Nb$_6$Si$_5$ [Ibam] by r2SCAN -> formation energy E$_f$ of the most favorable swap defect between two different elements 3.40 eV
ordered GaAs$_{0.875}$P$_{0.125}$ [F$\bar{4}$3m] by HSE06 -> formation energy E$_f$ of the most favorable swap defect between two different elements 2.67 eV